With HSE06, we obtain for the complex formed by zirconium at the gallium position and lithium at the gallium position in monoclinic gallium oxide (charge +1, spin 1, on the Ga site with 4 O at a mean 1.84 Å and the Ga site with 6 O at a mean 2.00 Å, about C1 symmetry, nucleus: Ga with 4 O at 1.81 to 1.89 Å, 3.54 Å from the atom with the most spin) (remark: the isotropic part lacks core polarization) an isotropic hf interaction constant a of ⁶⁹Ga of -40.5 MHz and a Ga-69 dipolar hyperfine constant A_dip (A∥ = A_iso + 2A_dip) of 0.68 MHz.
Calculations on the complex formed by sulfur at the nitrogen position and iron at the gallium position in GaN (gallium nitride) (charge +1, spin 5/2, about C3v symmetry, nucleus: Ga with 4 N at 1.93 to 1.96 Å, 2.92 Å from the atom with the most spin, mean of 3 alike) with PBEsol on HSE06 geometries (remark: the isotropic part lacks core polarization) yield an isotropic hf interaction constant a of ⁶⁹Ga of 9.06 MHz and a Ga-69 dipolar hyperfine constant A_dip (A∥ = A_iso + 2A_dip) of 1.41 MHz.
With HSE06, we obtain for Be on Ga's site next to O on As's site in zinc-blende GaAs [F-43m] (charge -1, spin 1/2, about Cs symmetry, nucleus: Ga with 4 As at 2.45 to 2.46 Å, 4.05 Å from the atom with the most spin, mean of 2 alike) (remark: this charge is never the stable one; the isotropic part lacks core polarization) an isotropic hf interaction constant a of ⁶⁹Ga of 138 MHz and a Ga-69 dipolar hyperfine constant A_dip (A∥ = A_iso + 2A_dip) of 5.59 MHz.